Calculated properties

hexagonal GST-147 (#164), Mg_Sb defect (site 1 of 2), 1 of 16 replaced; r²SCAN+SOC (remark: doubtful: it includes the strain energy of another functional's geometry); energy of substitution -1.55 eV
2H-copper aluminum oxide, Rh_Cu defect, Rh doping level: 25%; hybrid DFT (HSE06) (remark: doubtful); cell spin magnetic moment 0.115 Bohr magnetons; largest on-site spin moment 0.126 Bohr magnetons
copper indium telluride (#160), Cu_In⁰ defect, supercell size: 28 atoms, reference: pure elements; rev-vdW-DF2 (remark: doubtful: it includes the strain energy of another functional's geometry); ΔEf 0.13 eV
Mg8PdAu2 (Immm), (001) surface, 6.2 Å film; hybrid DFT (HSE06); calculated band gap Eg 0.00 eV
Sr₃GeO₅ (#215), Al_Ge defect, 1 of 4 replaced; DFT (PBEsol); cell spin magnetic moment 1 Bohr magnetons; largest on-site spin moment 0.228 Bohr magnetons
RhNi₂Te₆ (#162), (101̄0) surface, slab thickness = 5.8 Å; DFT (PBEsol); DOS within ~0.2 eV of EF 0.862 states/eV per atom
Cd₂GeSe₄ (#121); DFT (PBEsol); average electron effective mass 0.15 m_e
Cs2Hg3Se4 (C2/m), neutral Cs interstitial, 36-atom cell; PBEsol+D3(BJ) (remark: doubtful: the moment doesn't fit the electron count, so bands are partly filled on this k-mesh); cell spin magnetic moment 0.749 Bohr magnetons; largest on-site spin moment 0.126 Bohr magnetons
Ti3MoCo2Ge3 (Amm2); hybrid DFT (HSE06); DOS within ~0.4 eV of EF 0.373 states/eV per atom
LiFePb2O6, (010) film, about 8 Å thick (on the ordered crystal's own axes), with Sn for the outermost Pb; DFT (LDA); magnetic moment per atom 0.40 μB/atom
S3 Se1 Zn4 (No. 26), B-for-Zn substitution (site 2 of 4), 1 of 16 replaced; r²SCAN+D3(BJ) (remark: doubtful: the moment doesn't fit the electron count, so bands are partly filled on this k-mesh); cell spin magnetic moment 0.629 Bohr magnetons; largest on-site spin moment 0.122 Bohr magnetons
Mg15Sb (P-6m2), neutral Mg vacancy (site 2 of 5), 48-atom cell; DFT (r2SCAN); DOS within ~0.4 eV of EF 0.376 states/eV per atom